* Hf3Pb3C4Ge2 (space group P3m1): LDA density of states within about 0.4 eV of the Fermi level 0.375 states/eV per atom
* B2 Fe5 Si1 (space group No. 140), -0.8% biaxial strain in the (001) plane: PBE density of states within about 0.4 eV of the Fermi level 0.845 states/eV per atom, spin polarisation near the Fermi level -40.23 %, largest spin moment on one atom 2.044 μB, energy relative to the unstrained cell 1.303 meV/atom, mean in-plane stress, positive in tension -2.722 GPa
* Fe4AsP (space group P4mm), +2.4% biaxial strain in the (001) plane, other dimensions held: revPBE density of states within about 0.4 eV of the Fermi level 0.972 states/eV per atom, largest spin moment on one atom 2.243 μB
* C1 N5 Nb3 Zr3 (space group No. 8): r2SCAN density of states within about 0.4 eV of the Fermi level 0.340 states/eV per atom
* Mo1 Se8 Ta1 Ti2 (space group No. 25), +1.2% biaxial strain in the (010) plane: rev-vdW-DF2 density of states within about 0.4 eV of the Fermi level 0.543 states/eV per atom, energy relative to the unstrained cell 3.246 meV/atom, mean in-plane stress, positive in tension 2.064 GPa
* HfVO4 (space group Pmc21): r2SCAN density of states within about 0.4 eV of the Fermi level 0.141 states/eV per atom, spin polarisation near the Fermi level 98.22 %, largest spin moment on one atom 1.061 μB
* ordered W0.75Mo0.25Te2 (space group No. 6), at 2 GPa: PBE+SOC density of states within about 0.4 eV of the Fermi level 0.320 states/eV per atom
* ordered NiGe0.125Si0.875 (space group No. 8), -1.6% biaxial strain in the (001) plane: PBEsol density of states within about 0.4 eV of the Fermi level 0.271 states/eV per atom, mean in-plane stress, positive in tension -4.642 GPa